| Compound | Symmetry | System | Method | Remark | Result |
|---|---|---|---|---|---|
| alpha-Al2O3 | R-3c | interstitial Ru, charge -2, atom: O with 4 Al at 1.80 to 2.33 Å, 1 Ru at 2.03 Å and 2 O at 2.20 to 2.28 Å, part of the defect | DFT (r2SCAN) | - | QTAIM atomic charge of O in the ground state -1.55 e; O Bader charge variation ΔQ with respect to the perfect lattice 0.12 e |
| α-cristobalite SiO2(101) with 2.4 OSiMe3 and 2.4 OH per nm² | - | O atom (in C5H2F6O2; bonded to H and C; donating an H bond to O) of reacted hexafluoroacetylacetone (enol) (turned into C6H5F6O2 (with CH3 from the slab, on Si)), coverage 0.61 per nm² | r²SCAN on r²SCAN+rVV10 geometries | one of several forms of this termination; other products may be lower | atoms-in-molecules (AIM) charge on O in the ground state -1.22 e; final-state Bader charge of O, including the core-hole charge -0.74 e; Bader electrons gained by the adsorbate upon core-hole creation (overestimates the charge transfer) 0.18 |
| monoclinic HfO₂ | P2₁/c, monoclinic | hafnium-site bismuth, q = +1 | DFT (r2SCAN) | - | Bader charge of one O atom 3.6 Å from the defect center -1.29 e; Bader charge of one Hf atom 3.6 Å from the defect center 2.65 e; Bader charge of one O atom 4.4 Å from the defect center -1.34 e |
| monoclinic ZrO2 | P21/c | C on O's site next to Ge on Zr's site, charge +2, on the O site with 3 Zr at 2.05 to 2.16 Å | DFT (r2SCAN) | - | Bader charge of one O atom 4.2 Å from the defect center -1.36 e; Bader charge of one O atom 5.3 Å from the defect center -1.34 e |
| bare amorphous InGaZnO4 | - | O atom (in C5HF6O2; bonded to C, and to Zn of the surface) of reacted hexafluoroacetylacetone (enol) (split into C5HF6O2 (on In and Zn) and H (on O)), coverage 0.86 per nm² | r²SCAN on r²SCAN+rVV10 geometries | one small patch, and a learned potential made the glass; other products may be lower | atoms-in-molecules (AIM) charge on O in the ground state -1.18 e; final-state Bader charge of O, including the core-hole charge -0.72 e; Bader electrons gained by the adsorbate upon core-hole creation (overestimates the charge transfer) 0.26 |
| wurtzite ZnO | - | zinc-site lead, q = +2 | DFT (r2SCAN) | - | average partial charge from Bader analysis of 4 oxygen atoms 2.1 Å away from the defect center -1.16 e; Bader charge of one O atom 3.0 Å from the defect center -1.27 e; average partial charge from Bader analysis of 3 zinc atoms 3.3 Å away from the defect center 1.28 e; average partial charge from Bader analysis of 7 zinc atoms 3.4 Å away from the defect center 1.28 e |
| unpassivated silicon (100) in the p(2×2) tilted-dimer structure | - | O atom (bonded to C, and to Si of the surface; O-C 1.20 Å, O-surface Si 1.95 Å) of intact adsorbed Cr(CO)6, adsorbate coverage of 0.85 per nm² | r²SCAN on r²SCAN+rVV10 geometries | less sure, as electrons probably drifted into a level that the hole pulls down | final-state Bader charge of O, including the core-hole charge -0.84 e; Bader electrons gained by the adsorbate upon core-hole creation (overestimates the charge transfer) 0.22 |
| bare TiN (100) substrate | - | O atom (bonded to H and C; donating an H bond to N) of intact adsorbed EtCOOH, adsorbate coverage of 0.86 per nm² | r²SCAN on r²SCAN+rVV10 geometries | at best metastable, as a reacted form is lower | atoms-in-molecules (AIM) charge on O in the ground state -1.27 e |